formula; symmetry; functional; calculated VBM–CBM gap [eV]
La3Ag3Bi4; #220; PBEsol; 0.47
Co2LiSi; #225; PBEsol+SOC; 0.00